DFT (LDA) run on MgCuZn2 in I-4m2, tetragonal, cell parameters taken from MgAgZn2 finished: electronic density of states near the Fermi level (within about 0.2 eV) = 0.262 states/eV per atom, average Fermi velocity = 10.48 10⁵ m/s
WC run on NaInSnF6 in P312, +1% biaxial strain in the (0001) plane finished: average volume per atom = 18 Å³ per atom
HISS run on Ta3Mn3Ir3Al2Tl in Imm2, orthorhombic, under biaxial strain of -2.25% in the (001) plane finished: calculated minimum direct band gap = 1.667 eV, elastic strain energy = 20.81 meV/atom, average in-plane stress (σxx + σyy)/2 (tensile > 0) = -10.31 GPa
DFT-PBEsol run on Mg3TiPd4 in P4/mmm, tetragonal finished: bulk modulus B = 100 GPa
PET-MAD-S 1.6 (machine-learned potential) run on AuCuGa2O4 in P-6m2 finished: VRH shear modulus G = 61.99 GPa, polycrystalline Young's modulus (Hill) = 165.4 GPa, elastic stiffness coefficient c11 = 250.0 GPa, elastic stiffness coefficient c12 = 96.10 GPa, elastic stiffness coefficient c13 = 101.8 GPa, elastic stiffness coefficient c33 = 441.8 GPa
r2SCAN+D3(BJ)-ATM run on C in Fd-3m, cubic, [001]–[110] shear strain: +3.38% finished: calculated minimum direct band gap = 5.328 eV [measured: unstrained C (diamond, Fd-3m): smallest direct gap 7.3 eV (298 K)]
CHGNet 0.3.0 (machine-learned potential) run on TaNbPt2Pd8 in C2/m, monoclinic, +3% uniaxial deformation along [100] finished: average volume per atom = 16 Å³ per atom
DFT-r2SCAN run on Au5GaSb in P4/mmm, tetragonal finished: electronic density of states near the Fermi level (within about 0.2 eV) = 0.256 states/eV per atom
OFR2 run on HfIr2 in Cmmm, orthorhombic finished: electronic density of states near the Fermi level (within about 0.2 eV) = 0.594 states/eV per atom
DFT-PBEsol run on Mg2HfZn6 in P6/mmm, hexagonal finished: electrical resistivity at 300 K = 22 uOhm cm
PET-MAD-S 1.6 (machine-learned potential) run on SrAg2Al3 in P6/mmm finished: average volume per atom = 20 Å³ per atom
PET-OMat-S (machine-learned potential) run on Hf2AlN3 in Immm, orthorhombic finished: lowest Γ-point phonon frequency excluding acoustic modes (imaginary reported as negative) = 131.7 cm^-1